When a Ga atom (neighbours O at 1.87, 1.90, 1.90, 1.94 and 2.03 Å; nearest metal Ga at 2.88 Å) in a-Ga-Zn-O (cation ratio Ga:Zn = 2:1) (pristine, quenched model 8) is calculated with r2SCAN (remark: not checked against measurements; a learned potential made the glass), the initial-state Ga 1s binding-energy shift (relative to its element's mean in the defect-free film) is -0.28 eV.
We ran r2SCAN-D4/SMD//B3LYP-D4 with 12 explicit outer waters on the solution-phase equilibrium [Pb(C₆H₅O₇)(H₂O)₂]⁻ ⇌ [Pb(C₆H₄O₇)(H₂O)]²⁻ + H₂O + H⁺ in water (ligand, in any protonation state: citrate) (remark: the same calculation in ωB97M-V/SMD missed its lab check; the method's mean absolute error on like measurements is 2.6 log units) and found that its pKa at 25 °C is 5.8.
We ran HSE06 on r2SCAN geometries on O interstitial at the a+c mixed threading dislocation core in aluminum nitride (AlN) (space group P6₃mc) (b = (1/3)⟨11-23⟩, u = [0001], gliding on (11̄00), lowest-energy core of those found, linear defect density 1/(10.0 Å)) (remark: the same calculation in r2SCAN missed its lab check in Si; may not be converged with the cell's size) and found that its binding energy to the dislocation (positive if they attract, charge 0) is 5.09 eV and its binding energy to the dislocation (positive if they attract, charge -2) is 5.57 eV.
When water-induced Ga–N bond scission in aqueous Ga(OH)F(H₂O)-NHGa(OH)₂(H₂O) (a molecular model of GaN) (pure-water hydrolysis, 3 explicit water molecules added) is calculated with PBE0-D3(BJ)/SMD//B3LYP-D4 (remark: this method missed its lab check; includes the metal's uptake of water; the metal may hold too few waters; forms with a further bridge, which can be much lower, were left out), the Gibbs energy of the reactant complex relative to the separated reactants (25 °C) is -12.5 kJ/mol, the Gibbs energy of the transition state relative to the separated reactants (Ga-N breaks, 25 °C) is 46.6 kJ/mol and the Gibbs energy of the product complex relative to the separated reactants (25 °C) is -25.1 kJ/mol.
We ran rev-vdW-DF2 on an ordered monolayer of the carboxylic acid C7H6O2 (R-COOH → RCOO* + ½ H2, R = phenyl) on bare Nb(110) (4.34 molecules per nm², 2 per cell) (remark: a carboxylate has bent over, and binds through its carbon too) and found that its mean number of bonds to the surface is 8 per molecule, its mean bond length from the molecule's O to the surface's Nb is 2.20 Å and its mean bond length from the molecule's C to the surface's Nb is 2.51 Å.
When an O atom (of a hydroxyl; neighbours Zn at 1.96 Å (which has 4 O), Zn at 2.06 Å (4 O), In at 2.22 Å (6 O); H at 0.984 Å; 0.98 Å from the defect) at interstitial H (charge +1; as a hydroxyl; nearest metals Zn at 2.4 Å, Zn at 2.4 Å, In at 2.7 Å, In at 2.9 Å and Ga at 3.0 Å) in amorphous multicomponent oxide with In, Ga and Zn cations in a mole ratio of 3:1:1 (spectral broadening 1 eV, measured ZnO peak used as the energy calibration standard) is calculated with LAK with a full core hole on r2SCAN geometries (remark: not checked against measurements; a learned potential made the glass), the peak cross-section of the O K-edge absorption (1st of 3 peaks) is 1.06 Mb, the peak cross-section of the O K-edge absorption (2nd of 3 peaks) is 1.54 Mb and the peak cross-section of the O K-edge absorption (3rd of 3 peaks) is 0.46 Mb.
We ran r2SCAN on a substrate-free layer, 3.02 nm thick, parallel to the (0001) plane of molybdenum phosphide (MoP) (space group P6̄m2) (thickness 19 atomic layers, two Mo-terminated surfaces, plus an ordered top-side H adlayer, areal density 5.5 at./nm², T = 300 K, I ∥ [112̄0]) (remark: not checked against measurements) and found that its ballistic conductance per width (Fermi level shifted by -0.2 eV) is 20.1 G₀/nm, its ballistic conductance per width (Fermi level shifted by -0.1 eV) is 20.4 G₀/nm, its ballistic conductance per width (Fermi level shifted by +0.1 eV) is 19.3 G₀/nm and its ballistic conductance per width (Fermi level shifted by +0.2 eV) is 18.7 G₀/nm.
We ran PBEsol ΔSCF on r2SCAN geometries on the Al-N pair (Al(Ga)–Nᵢ) in wurtzite gallium nitride (space group P6₃mc) (charge +3, atom: Ga with 4 N at 1.87 to 2.34 Å, 2.8 Å from the defect) (remark: such values missed their lab check, which had only other elements) and found that its core-level Ga 2p binding-energy shift (relative to the perfect crystal) is 1.79 eV.